compound; case; functional; ECN(O); mean interatomic distance from O to its bonded neighbors [angstrom]
antipolar orthorhombic (Pbca) Hf0.5Zr0.5O2 doped with 3.12 cat.% Ba, charge-compensated by oxygen vacancies on 1.56% of the O sites; on a (001) polar-phase template at 0% epitaxial strain, in its own energetically favored orientation, one Zr16Hf15BaO63 quasirandom configuration; r2SCAN+rVV10; 3.3; 2.139
Pca2₁ Hf0.5Zr0.5O2 with 3.12% Be on cation sites, compensated by vacancies on 1.56% of O sites; on a (001) polar-phase template at 0% epitaxial strain, in its own energetically favored orientation, one Zr16Hf15BeO63 quasirandom configuration; r2SCAN+rVV10; 3.2; 2.105
Li/Al co-doped rocksalt ZnO with 25% Li and 25% Al on the cation sites; fully relaxed, single Zn24Li12Al12O48 SQS; r2SCAN+rVV10; 5.3; 2.034
HfO2 in the antipolar Pbca structure, dual-substituted on the cation sublattice with 12.5% Sc and 6.25% Mo; fully relaxed, single Hf26Sc4Mo2O64 SQS; r2SCAN+rVV10; 3.3; 2.111
tetragonal (P42/nmc) ZrO2 co-doped with 6.25 at.% Mg and 6.25 at.% Mo (cation basis); fully relaxed, single Zr28Mg2Mo2O64 SQS; r2SCAN+rVV10; 3.1; 2.104